DFT results

Within MACE-MPA-0 (machine-learned potential), InGa5NPAs4 [Pmm2] is found to have a shear modulus (VRH average) of 35.11 GPa, an isotropic Young's modulus in the Voigt–Reuss–Hill (VRH) scheme of 90.58 GPa, a Poisson's ratio (Hill) of 0.290, a H$_{V}$ (empirical estimate) of 5.301 GPa, a polycrystalline longitudinal elastic wave velocity v$_{l}$ of 4.798 km/s and a transverse sound velocity v$_{t}$ of the polycrystalline aggregate of 2.609 km/s.
Within SOGGA, Cs$_{3}$NaTe (cesium sodium telluride) [Pm$\bar{3}$m] is found to have a shear modulus (VRH average) of 3.10 GPa, an isotropic Young's modulus in the Voigt–Reuss–Hill (VRH) scheme of 8.03 GPa, an elastic stiffness c11 of 17.40 GPa, an elastic stiffness c12 of 1.08 GPa and an elastic stiffness c44 of 1.40 GPa.
Rb$_{2}$H$_{2}$S [C2/c] was studied in PET-MAD-S 1.6 (machine-learned potential), where its shear modulus (VRH average) equals 5.41 GPa, its isotropic Young's modulus in the Voigt–Reuss–Hill (VRH) scheme equals 14.66 GPa, its Poisson's ratio (Hill) equals 0.356, its polycrystalline longitudinal elastic wave velocity v$_{l}$ equals 2.919 km/s, its transverse sound velocity v$_{t}$ of the polycrystalline aggregate equals 1.382 km/s and its elastic Debye temperature θ$_{D}$ equals 160.3 K.
Cu$_{2}$ZnGeTeSe$_{3}$ [P1] was studied in SevenNet-l3i5 (machine-learned potential), where its shear modulus (VRH average) equals 19.84 GPa, its isotropic Young's modulus in the Voigt–Reuss–Hill (VRH) scheme equals 53.35 GPa, its highest Γ-point phonon frequency of the simulation cell equals 231.0 cm⁻¹, its mixing energy relative to Cu$_{2}$ZnGeTe$_{4}$ and Cu$_{2}$ZnGeSe$_{4}$ in the I$\bar{4}$ structure equals 7.175 meV atom⁻¹, its Poisson's ratio (Hill) equals 0.344 and its polycrystalline longitudinal elastic wave velocity v$_{l}$ equals 3.902 km/s.
Within MACE-MPA-0 (machine-learned potential), the Ti-Rh-Mn-Co compound Ti$_{6}$Rh$_{2}$MnCo$_{3}$ [I4mm] is found to have a shear modulus (VRH average) of 49.17 GPa, an isotropic Young's modulus in the Voigt–Reuss–Hill (VRH) scheme of 134.3 GPa, a highest Γ-point phonon frequency of the simulation cell of 288.6 cm⁻¹, a mixing energy relative to Ti$_{3}$RhCo$_{2}$ and Ti$_{3}$RhMn$_{2}$ in the P4/mmm structure of -11.41 meV atom⁻¹, a Poisson's ratio (Hill) of 0.366 and a polycrystalline longitudinal elastic wave velocity v$_{l}$ of 5.641 km/s.
Within PET-OMAD-S (machine-learned potential), TaH (tantalum hydride) [Cccm] is found to have a shear modulus (VRH average) of 40.20 GPa, an isotropic Young's modulus in the Voigt–Reuss–Hill (VRH) scheme of 113.6 GPa, a Poisson's ratio (Hill) of 0.413, a polycrystalline longitudinal elastic wave velocity v$_{l}$ of 4.246 km/s, a transverse sound velocity v$_{t}$ of the polycrystalline aggregate of 1.632 km/s and an elastic Debye temperature θ$_{D}$ of 255.7 K.
Y$_{2}$PtO$_{2}$ (yttrium platinum oxide) [I4/mmm] was studied in SevenNet-l3i5 (machine-learned potential), where its shear modulus (VRH average) equals 20.13 GPa, its isotropic Young's modulus in the Voigt–Reuss–Hill (VRH) scheme equals 55.38 GPa, its elastic stiffness c11 equals 144.6 GPa, its elastic stiffness c12 equals 78.49 GPa, its elastic stiffness c13 equals 40.20 GPa and its elastic stiffness c33 equals 93.39 GPa.
Ga$_{2}$BiSbO$_{8}$ [Immm] was studied in MACE-MPA-0 (machine-learned potential), where its shear modulus (VRH average) equals 79.89 GPa, its isotropic Young's modulus in the Voigt–Reuss–Hill (VRH) scheme equals 206.9 GPa, its Poisson's ratio (Hill) equals 0.295, its polycrystalline longitudinal elastic wave velocity v$_{l}$ equals 6.256 km/s, its transverse sound velocity v$_{t}$ of the polycrystalline aggregate equals 3.374 km/s and its elastic Debye temperature θ$_{D}$ equals 492.6 K.
Ta2NbWSe6 [R3] was studied in PET-OMAD-S (machine-learned potential) (remark: doubtful: the cell is unstable against strain in DFT), where its shear modulus (VRH average) equals 61.15 GPa, its isotropic Young's modulus in the Voigt–Reuss–Hill (VRH) scheme equals 157.1 GPa, its elastic stiffness c11 equals 158.5 GPa, its elastic stiffness c12 equals 80.57 GPa, its elastic stiffness c13 equals 103.9 GPa and its elastic stiffness c33 equals 233.4 GPa.
TiPtS$_{2}$Se$_{2}$ [C2/m] was studied in rVV10, where its shear modulus (VRH average) equals 20.00 GPa, its isotropic Young's modulus in the Voigt–Reuss–Hill (VRH) scheme equals 51.07 GPa and its Poisson's ratio (Hill) equals 0.277.
Within PET-MAD-S 1.6 (machine-learned potential), Ba2CaScSb2 [P-4m2] is found to have a shear modulus (VRH average) of 19.67 GPa, an isotropic Young's modulus in the Voigt–Reuss–Hill (VRH) scheme of 49.88 GPa, an elastic stiffness c11 of 59.11 GPa, an elastic stiffness c12 of 25.66 GPa, an elastic stiffness c13 of 23.94 GPa and an elastic stiffness c33 of 57.53 GPa.
LaN$_{2}$ (lanthanum nitride) [C2/c] was studied in SevenNet-0 (machine-learned potential), where its shear modulus (VRH average) equals 30.34 GPa, its isotropic Young's modulus in the Voigt–Reuss–Hill (VRH) scheme equals 83.32 GPa, its Poisson's ratio (Hill) equals 0.373, its polycrystalline longitudinal elastic wave velocity v$_{l}$ equals 4.880 km/s, its transverse sound velocity v$_{t}$ of the polycrystalline aggregate equals 2.195 km/s and its elastic Debye temperature θ$_{D}$ equals 301.1 K.
Within PET-MAD-S 1.6 (machine-learned potential), Ag$_{2}$MgGeSeTe$_{3}$ [Cm] is found to have a shear modulus (VRH average) of 14.15 GPa, an isotropic Young's modulus in the Voigt–Reuss–Hill (VRH) scheme of 38.32 GPa, a Poisson's ratio (Hill) of 0.354, a polycrystalline longitudinal elastic wave velocity v$_{l}$ of 3.440 km/s, a transverse sound velocity v$_{t}$ of the polycrystalline aggregate of 1.633 km/s and an elastic Debye temperature θ$_{D}$ of 175.4 K.
CuAuAl$_{2}$O$_{4}$ (copper gold aluminum oxide) [P$\bar{6}$m2] (1 + 1 superlattice) was studied in GAM, where its shear modulus (VRH average) equals 69.10 GPa, its isotropic Young's modulus in the Voigt–Reuss–Hill (VRH) scheme equals 179.8 GPa, its highest Γ-point phonon frequency of the simulation cell equals 760.0 cm⁻¹, its Poisson's ratio (Hill) equals 0.301, its polycrystalline longitudinal elastic wave velocity v$_{l}$ equals 5.875 km/s and its transverse sound velocity v$_{t}$ of the polycrystalline aggregate equals 3.133 km/s.
Within PET-OMat-S (machine-learned potential), CoCuAg8 [Cmmm] (remark: not the ground state) is found to have a shear modulus (VRH average) of 26.19 GPa, an isotropic Young's modulus in the Voigt–Reuss–Hill (VRH) scheme of 71.86 GPa, a Poisson's ratio (Hill) of 0.372, a polycrystalline longitudinal elastic wave velocity v$_{l}$ of 3.605 km/s, a transverse sound velocity v$_{t}$ of the polycrystalline aggregate of 1.629 km/s and an elastic Debye temperature θ$_{D}$ of 214.5 K.
CdZn$_{6}$O$_{7}$ (cadmium zinc oxide) [R3m] was studied in PET-OMAD-S (machine-learned potential), where its shear modulus (VRH average) equals 34.06 GPa, its isotropic Young's modulus in the Voigt–Reuss–Hill (VRH) scheme equals 94.26 GPa, its elastic stiffness c11 equals 189.1 GPa, its elastic stiffness c12 equals 108.1 GPa, its elastic stiffness c13 equals 98.90 GPa and its elastic stiffness c33 equals 225.9 GPa.